First-principles data

[transition-state theory on HSE06-D3(BJ)//r2SCAN+rVV10 (no better than guessing on published processes)] bare Si(100), with buckled dimers (p(2×2)) versus methylated amorphous SiO2 (a model of SiOCH), with 2.8 Si-CH3 and 1.4 OH per nm², initial uptake of SiH3Cl with no inhibitor, precursor at 10 Pa (remark: r2SCAN+rVV10 missed its lab check on sticking probabilities; first steps on ideal surfaces, not a film's selectivity; one patch of a glass that a learned potential made; the slab may have a lower form; this approach missed its lab check on selectivity): log10 of the uptake rate on bare Si over that on SiOCH (400 °C) = 7.6, log10 of the uptake rate on bare Si over that on SiOCH (500 °C) = 6.6, log10 of the uptake rate on bare Si over that on SiOCH (600 °C) = 5.4